Simulation summary

An In atom (neighbours O at 2.06, 2.13, 2.17, 2.18, 2.28 and 2.42 Å; nearest metal In at 3.28 Å; 4.45 Å from the defect) at an O vacancy (charge +1; the missing O was bonded to 2 In and 2 Zn; nearest metals In at 1.8 Å, In at 2.1 Å, Zn at 2.2 Å, Zn at 2.3 Å and Ga at 3.4 Å) in amorphous InGaZnO4 with a low mass density of 5.24 g cm⁻³ was studied in r²SCAN (remark: a learned potential made the glass; this form is never the stable one in HSE06), where its s-projected atomic spin population (PAW sphere) equals 0.002 electrons, its p contribution to the atom's net spin in its projector augmented-wave (PAW) sphere equals 0.002 electrons and its d spin density integrated over the atom's PAW sphere equals 0.001 electrons.